Cs<sub>2</sub>NiAl<sub>4</sub>Si<sub>2</sub> (Ccce) by r2SCAN+rVV10 → bulk modulus B<sub>0</sub> 22 GPa
Sc2Ti6TaN9 (P-31m) by r2SCAN → bulk modulus B<sub>0</sub> 281 GPa
Ni<sub>8</sub>GaAl (P4/mmm) by r2SCAN → bulk modulus B<sub>0</sub> 205 GPa
Hf<sub>2</sub>TiNb<sub>4</sub>C<sub>5</sub> (P-3m1) by r2SCAN → bulk modulus B<sub>0</sub> 236 GPa
Na<sub>2</sub>Co<sub>5</sub>O<sub>10</sub> (P1) by r2SCAN+U+rVV10 → bulk modulus B<sub>0</sub> 87 GPa
InAlTeO<sub>6</sub> (P-31c) by r2SCAN+rVV10 → bulk modulus B<sub>0</sub> 185 GPa
LiMnPd<sub>14</sub>S<sub>16</sub> (Cm) by r2SCAN → bulk modulus B<sub>0</sub> 113 GPa
Ta4VSi3 (I4/mcm) by r2SCAN → bulk modulus B<sub>0</sub> 225 GPa
InAlSe<sub>2</sub> (I4/mcm) by r2SCAN+rVV10 → bulk modulus B<sub>0</sub> 38 GPa
Ni<sub>3</sub>In<sub>2</sub>Sb (Immm) by LDA → bulk modulus B<sub>0</sub> 137 GPa
MgW<sub>2</sub>N<sub>4</sub> (Pnnm) by r2SCAN → bulk modulus B<sub>0</sub> 197 GPa
Ag<sub>2</sub>S (silver sulfide) (Cmcm) by r2SCAN+rVV10 → bulk modulus B<sub>0</sub> 46 GPa
SrCoAl (P4/nmm) by r2SCAN → bulk modulus B<sub>0</sub> 37 GPa
Cd<sub>2</sub>GeTe<sub>4</sub> (I-4) by r2SCAN+rVV10 → bulk modulus B<sub>0</sub> 32 GPa
Pd<sub>7</sub>In (Fm-3m) by LDA → bulk modulus B<sub>0</sub> 211 GPa
Na<sub>5</sub>Ca<sub>7</sub>Co<sub>4</sub>N<sub>12</sub> (C2) by r2SCAN → bulk modulus B<sub>0</sub> 73 GPa